* O4 Ti1 W1 (001) (P2₁), 15.2 Å thin film: r2SCAN-L conduction band minimum below the vacuum level 5.8 eV
* Hf1 S8 Sn2 Zr1 (100) (I-4m2), 12.5 Å thin film: HSE12 conduction band minimum below the vacuum level 5.1 eV
* Bi2 Sb2 Se3 Te3 (P2/m), two-dimensional crystal, 1 layer thick: DFT-LDA conduction band minimum below the vacuum level 5.2 eV
* H2 S1 Se1 Y2 (11-20) (P-3m1), 9.4 Å thin film: HSE06 hybrid DFT conduction band minimum below the vacuum level 2.6 eV
* Ag1 Al1 Ba1 H6 (110) (F-43m), 10.8 Å thin film: r2SCAN meta-GGA conduction band minimum below the vacuum level 3.6 eV
* Ce2N2Se (P-3m1), (10-11) surface, 12.1 Å film: r2SCAN meta-GGA conduction band minimum below the vacuum level 1.7 eV
* Hg3 Te5 Zn2 (100) (I-4m2), 6.7 Å thin film: HSE06 hybrid DFT conduction band minimum below the vacuum level 3.7 eV
* Ag1 Ga1 Mg2 Se4 (100) (I-42m), 11.9 Å thin film: HSE06 hybrid DFT conduction band minimum below the vacuum level 4.6 eV
* Cd1 In1 P1 S1 (11-20) (R3m), 6.2 Å thin film: DFT (PBEsol) conduction band minimum below the vacuum level 4.2 eV
* Ga2TeS (P-3m1), sheet, 4 layers: r2SCAN+D3(BJ) conduction band minimum below the vacuum level 4.4 eV
* Pt4 S5 Se5 Zr1 (Cm), two-dimensional crystal, 1 layer thick: DFT (PBEsol) (remark: doubtful) conduction band minimum below the vacuum level 4.8 eV
* BaSrNCl (R3m), (11-20) surface, 11.8 Å film: HSE06 hybrid DFT conduction band minimum below the vacuum level 1.1 eV
* Cd1 S1 Te2 Zn2 (11-20) (P3m1), 4.2 Å thin film: HSE06 hybrid DFT conduction band minimum below the vacuum level 3.0 eV
* Au1 Br4 Cs5 (100) (I4/mmm), 10.2 Å thin film: HSE06 hybrid DFT conduction band minimum below the vacuum level 1.4 eV
* BaPb2C2O6F2 (R-3m), sheet, 3 layers: HSE12s conduction band minimum below the vacuum level 1.0 eV
* Cd1 Ge1 S4 Tl2 (100) (I-42m), 3.8 Å thin film: DFT (PBEsol) conduction band minimum below the vacuum level 4.6 eV
* HfSSe (Cm), sheet, 2 layers: DFT-LDA conduction band minimum below the vacuum level 5.4 eV
* Hf4 Se9 Sn1 Te1 (Cm), two-dimensional crystal, 1 layer thick: r2SCAN+D3(BJ) conduction band minimum below the vacuum level 5.3 eV
* AcTlSe2 (R-3m), (11-20) surface, 11.3 Å film: r2SCAN meta-GGA conduction band minimum below the vacuum level 2.5 eV
* Ag5 Se4 Sr1 (100) (Immm), 8.4 Å thin film: MVS conduction band minimum below the vacuum level 4.1 eV
* Ga4AlAs5 (Cm), (010) surface, 8.1 Å film: PBEsol+D3(BJ) conduction band minimum below the vacuum level 4.1 eV
* Au1 P1 Sr1 (11-20) (P-6m2), 8.5 Å thin film: vdW-DF2 conduction band minimum below the vacuum level 2.9 eV
* Al2 O6 W1 (11-20) (P-31m), 4.8 Å thin film: HLE17 conduction band minimum below the vacuum level 6.1 eV
* B1 Cu1 O2 (110) (I-42d), 9.1 Å thin film: r2SCAN+D3(BJ)-ATM conduction band minimum below the vacuum level 3.4 eV